Simulation summary

At the r²SCAN level, YFe2 (I41/amd) shows a shortest Fe–Fe bond length of 2.59 Å and a NN Y–Fe separation of 3.00 Å. According to r²SCAN, Ra2YRuO6 (Fm-3m) has a ΔHf of -2.7 eV per atom. At the r²SCAN+rVV10 shifted to the HSE06 gap level, BaAgTaS4 (P21/m) shows a photon energy at which the direct absorption coefficient reaches 1 μm⁻¹ of 3.15 eV, a calculated energy difference ΔE (absorption onset minus band gap) of 0.19 eV, a photon energy at which the direct absorption coefficient reaches 10 μm⁻¹ of 3.29 eV, a 589 nm absorption coefficient due to k-conserving transitions of 0.00 per μm and a theoretical maximum power conversion efficiency of a 0.5 μm thick solar cell from direct absorption of 2.9 %. At the r²SCAN level, YNiPdSn (F-43m) shows a D(EF) with spin-orbit interaction of 0.56 per eV per atom.